DFT results

Calculations on Al2CuMo in P4/mmm, #123 with r²SCAN yield a c-axis Drude plasma frequency of 5.325 eV, a ⟨ρλ⟩ (orientational average) of 13.81 10⁻¹⁶ Ω m², a ρλ figure of merit for basal-plane transport of 14.24 10⁻¹⁶ Ω m² and a ρ0 × λ (∥ c) of 13.02 10⁻¹⁶ Ω m².
Calculations on InLa2BaN in P4/mmm, #123 with r²SCAN (remark: doubtful) yield a c-axis Drude plasma frequency of 2.369 eV and a ρλ figure of merit for basal-plane transport of 30.55 10⁻¹⁶ Ω m².
Calculations on NiYGe in P4/nmm, #129 with r²SCAN (remark: doubtful) yield a c-axis Drude plasma frequency of 2.495 eV.
With PBEsol, we obtain for LaTiZnGe2 in I-4m2 a c-axis Drude plasma frequency of 2.629 eV, a ⟨ρλ⟩ (orientational average) of 19.74 10⁻¹⁶ Ω m², a ρλ figure of merit for basal-plane transport of 21.44 10⁻¹⁶ Ω m², a ρ0 × λ (∥ c) of 17.05 10⁻¹⁶ Ω m², a Voigt-Reuss-Hill Poisson ratio ν_VRH of 0.262 and an isotropic aggregate VP of 4.876 km/s.
Calculations on CuNiAgTa in I-4m2, #119 (on the lattice of TaRhNiCu) with r²SCAN yield a c-axis Drude plasma frequency of 2.634 eV, a ⟨ρλ⟩ (orientational average) of 15.03 10⁻¹⁶ Ω m², a ρλ figure of merit for basal-plane transport of 13.09 10⁻¹⁶ Ω m² and a ρ0 × λ (∥ c) of 21.36 10⁻¹⁶ Ω m².
Calculations on BaZnSi3 in I4mm (on the lattice of BaZnAl3) with r²SCAN (remark: doubtful) yield a c-axis Drude plasma frequency of 1.908 eV and a ρ0 × λ (∥ c) of 75.84 10⁻¹⁶ Ω m².
With PBEsol, we obtain for HfZrGe2Sb2 in P4mm, #99 (on the lattice of ZrNbGe2Sb2) (remark: doubtful) a c-axis Drude plasma frequency of 2.484 eV and a ρ0 × λ (∥ c) of 58.21 10⁻¹⁶ Ω m².
Calculations on CaCuNiGa2 in I-4m2 with PBEsol (remark: doubtful) yield a c-axis Drude plasma frequency of 5.572 eV and a ρ0 × λ (∥ c) of 11.69 10⁻¹⁶ Ω m².
With PBEsol, we obtain for AuCaSi3 in I4mm, #107 (remark: doubtful) a c-axis Drude plasma frequency of 3.014 eV and a ρ0 × λ (∥ c) of 40.49 10⁻¹⁶ Ω m².
With r²SCAN, we obtain for Al2CuCo in P4/mmm, #123 (on the lattice of TiCuAl2) a c-axis Drude plasma frequency of 6.619 eV, a ⟨ρλ⟩ (orientational average) of 11.79 10⁻¹⁶ Ω m² and a ρ0 × λ (∥ c) of 9.347 10⁻¹⁶ Ω m².
Calculations on ZnNbHf2 in P4/mmm, #123 with r²SCAN (remark: doubtful) yield a c-axis Drude plasma frequency of 3.544 eV.
Calculations on Zn3AgLa2 in P-6m2, #187 with PBEsol (remark: doubtful) yield a c-axis Drude plasma frequency of 4.009 eV and a ρ0 × λ (∥ c) of 12.87 10⁻¹⁶ Ω m².